First-principles data

Mg2Zn2SSe3 (Fmm2), 1 + 1 superlattice; vdW-DF-cx; computed band gap Eg: 2.14 eV
AsBiGaIn (#25), 1 + 1 superlattice; r2SCAN meta-GGA; mean bond length at the Ga site for 4-fold coordination: 2.633 angstrom